LDA gives a two-dimensional crystal of 1T-tin(IV) selenide (number of layers: 3) an ionization energy of 6.0 eV. GGA-PBEsol gives GaAl in R-3m a cell volume per atom of 17 Å³/atom. GGA-PBEsol predicts that the (11-20) surface of GaAlNAs in P3m1 (7.1 Å film) has an electron affinity χ of 4.5 eV. GGA-PBEsol gives the (010) surface of HfTiGe2 in Amm2 (3.8 Å film) an average nearest-neighbour interatomic distance of 2.664 Å, a film thickness measured between the outermost atomic centers of 2.251 Å and a minimum nearest-neighbour distance of 2.623 Å. PET-OMAD-S (machine-learned potential) predicts that Cs<sub>4</sub>SnTeS<sub>3</sub> in R3m has a heat of formation of -1.0 eV atom⁻¹. GGA-PBE gives the (11-20) trigonal InGaAl2N4 surface in P3m1 (6.5 Å film) a surface energy γ of 1.5 J m⁻². PET-OMat-S (machine-learned potential) predicts that the (100) surface of TaAs2 in C2/m (16.2 Å film) has a surface energy γ of 1.2 J m⁻². r²SCAN predicts that the neutral N vacancy (V<sub>N</sub>) (next to 3 Ti and 3 Zr) in HfZrTiN<sub>3</sub> in P3m1 (24-atom supercell, referenced to the pure elements) has a ΔE<sub>f</sub> of 3.4 eV.